{"compound": "Pca2₁ Hf0.5Zr0.5O2 with 3.12% Zn on cation sites, compensated by vacancies on 1.56% of O sites", "system": "clamped to the polar phase's (001) plane at -2% biaxial strain, in its own lowest orientation, one quasi-random Zr16Hf15ZnO63 cell", "method": "r²SCAN+rVV10", "effective coordination number of Zn": 4.8, "mean bond length around Zn [angstrom]": 2.077, "effective coordination number of Hf": 6.7, "mean bond length around Hf [angstrom]": 2.125, "effective coordination number of Zr": 6.6, "mean bond length around Zr [angstrom]": 2.140}